Simulation summary

With r²SCAN+rVV10, we obtain for tetragonal P42/nmc Hf0.5Zr0.5O2 with Zn substituting 3.12% of the cation sites and charge-compensating vacancies on 1.56% of the O sites (coherent with the (001) plane of the polar phase at 0% biaxial strain, in its own most stable orientation, one SQS supercell (Zr16Hf15ZnO63)) a density of 8.076 g/cm³ and an effective polar phonon frequency of 182 cm-1.
Calculations on the reaction Mo(cyclo[CCHCHCHCHCH])* → Mo* + cyclo[CCHCHCHCHCH]* on Mo/N-terminated β-Mo2N(001) with optB88-vdW//rev-vdW-DF2 (remark: the same calculation in rev-vdW-DF2 missed its lab check) yield an activation barrier from the adsorbed reactant of 0.77 eV.
With RPBE on r²SCAN+rVV10 geometries, we obtain for a short-circuited metal-insulator-metal stack (metal: Cu(111), insulator: wurtzite Al0.75Y0.25N(0001)) (8 cation monolayers, chemically ordered with zigzag rows of the minor cation, single-domain state, abrupt contacts to fcc Cu strained onto the film) (remark: not checked against measurements) an out-of-plane electric field in the film (negative if it opposes the polarization) of 0.6 MV/cm.
Calculations on the gas-phase dissociative electron attachment e⁻ + Sn(SiH3) → Sn⁻ + SiH3 with B2GP-PLYP-D3(BJ)//ωB97X-D3(BJ) (remark: not checked against measurements) yield a thermochemical threshold energy at 0 K of 1.05 eV.
Calculations on the gas-phase dissociative ionization e⁻ + styrene → C8H7⁺ (SMILES [CH]=Cc1ccccc1) (rearranged) + H + 2 e⁻ with r²SCAN-D4//ωB97X-D3(BJ) yield a thermochemical threshold energy at 0 K of 10.89 eV.
With r²SCAN with semicore states, we obtain for an O atom (bonded to 2 In and 2 Ga at 1.85 to 2.36 Å) in amorphous In-Ga oxide (In:Ga = 1:1) (defect-free, quenched sample 1) (remark: such values missed their lab check; a learned potential made the glass) a quadrupole coupling C_Q of ¹⁷O of 2.82 MHz.
With rev-vdW-DF2, we obtain for CF3COOH adsorbed on bare NiSi(010), in the setting Pnma, whose b is the shortest axis (coverage 0.89 per nm², reacted: split into OH (on Si) and C2OF3 (on Ni and Si), 1 C-O bond opened) (remark: not checked against measurements; the thin slab distorts; the surface is metastable, as it has a lower form; other products may be lower) a reactive adsorption energy from the gas (negative if exothermic) of -2.95 eV.
Calculations on Cr substitutional at the Te site of freestanding single-layer 2H-MoTe2 with r²SCAN+rVV10 + SOC (remark: such values missed their lab check) yield a transition level above valence band (+1/0) of -0.08 eV, a transition level below conduction band (+1/0) of 1.12 eV, a transition level relative to the vacuum level (+1/0) of -5.02 eV, a transition level above valence band (0/-1) of 0.55 eV, a transition level below conduction band (0/-1) of 0.48 eV and a transition level relative to the vacuum level (0/-1) of -4.39 eV.
Calculations on an S atom (in a molecule with no bond to the surface; bonded to H and C; accepting 2 H bonds from O) of intact adsorbed BuSH on amorphous SiO2 with 4.1 OH per nm² (coverage 0.69 per nm²) with HSE06 ΔSCF on r²SCAN+rVV10 geometries (remark: not checked against measurements; one small patch, and a learned potential made the glass; the surface is metastable, as it has a lower form) yield a core-level S 2p3/2 binding-energy shift (relative to S bonded to H and C in gaseous BuSH) of 0.53 eV.
Calculations on C_i in HfAl [Cmcm] with RPBE + defect scattering theory (remark: not checked against measurements) yield a residual resistivity in the dilute limit (averaged over directions) of 14.1 μΩ cm per at.%.
With r²SCAN+rVV10 on rev-vdW-DF2 geometries, we obtain for single Rh atom on free-standing ML 1H-TaS2 with one empty S column (remark: not checked against measurements; leaving the opening costs more; noisy, as this method makes the sheet falsely magnetic) a barrier to pass through the sheet from where it lands of 1.68 eV.
With HSE06 on r²SCAN geometries, we obtain for an In atom (with a share of the trapped electrons; neighbours O at 2.03, 2.04, 2.21 and 2.26 Å; nearest metal Zn at 3.10 Å; 2.18 Å from the defect) at an O vacancy (charge 0; the missing O was bonded to 4 In; nearest metals In at 1.5 Å, In at 2.1 Å, In at 2.2 Å, In at 2.6 Å and Zn at 3.7 Å) in amorphous multicomponent oxide with In, Ga and Zn cations in a mole ratio of 5:1:6 (remark: such values missed their lab check, which had only other elements; a learned potential made the glass; the sign means little, as η is near 1) a quadrupole coupling C_Q of ¹¹⁵In of 337 MHz and a field-gradient asymmetry η of 1.
Calculations on CO2 on fluorinated β-phase Ga2O3(010) with terminal and bridging F densities of 2.9 and 8.7 nm⁻² (molecularly adsorbed at 0.73 per nm²) with RPBE-D3//r²SCAN+rVV10 (remark: not checked against measurements; the surface is metastable, as it has a lower form) yield an adsorption energy (negative if bound) of -0.25 eV.
Calculations on antimony substituted for silicon at the coincidence interface between silicon-terminated CoSi2(111) and beta-Si3N4(0001) (area per solute 0.49 nm², supercell with 4:1 surface cells, rotation angle 0°, in-plane strains in Si3N4 of -1.2% and -1.2%) with RPBE (remark: not checked against measurements; an idealized interface, with no sites tried inside the Si3N4) yield a segregation energy from a substitutional site in bulk CoSi2 (negative if bound) (most stable site) of -0.20 eV.
Calculations on a free-standing (010) film of 6 cation layers cut from polar orthorhombic (Pca21) Hf0.5Zr0.5O2 (polar axis c, Hf and Zr in alternate planes, at +1.5% biaxial strain, bare) with r²SCAN+rVV10 (remark: not checked against measurements; it may have no barrier to the lower form; only metastable) yield an effective coordination number in cation layer 1 (counted from the surface, mean of both faces) of 5.2, an effective coordination number in cation layer 2 (counted from the surface, mean of both faces) of 6.8 and an effective coordination number in cation layer 3 (counted from the surface, mean of both faces) of 6.8.
With r²SCAN+rVV10, we obtain for the reaction O-H* + WCl5 → O-WCl4* + HCl on amorphous HfO2 with 6.7 OH/nm² (lateral cell area: 1.19 nm²) (remark: this method missed its lab check on barriers; a higher saddle may lie on the way; one patch of a glass that a learned potential made; other bonds change too; the saddle may be that of another motion) a transition-state energy (relative to the separated reactants) of -2.05 eV.